- V_O–N pair near the SiO2/Al0.25Ga0.75N heterointerface on the polar faces, 1.0 Å into a-SiO2 from interface 1, where SiO2 meets the metal-polar (0001) face of Al0.25Ga0.75N: HISS (remark: one site in one model; not checked against measurements) binding energy of N relative to a free N atom (positive if bound), charge state +1 before and after binding 4.79 eV, binding energy of N relative to a free N atom (positive if bound), charge state 0 before and after binding 5.22 eV, energy cost of removing the bound N as a free atom with EF at the conduction band edge of Al0.25Ga0.75N 6.36 eV
- α-phase Ga2O3 (space group R-3c) with 3.12% of the Ga atoms replaced by Hf (1.3×10²¹ cm⁻³), periodically doped with neutral impurities, r2SCAN cell parameters from before doping, excluding SOC: r2SCAN (remark: not checked against measurements) electron–dopant scattering potential (rms matrix element × cell volume) for states 0.70 Å⁻¹ apart and 1.31 eV from the band edge 33 eV Å³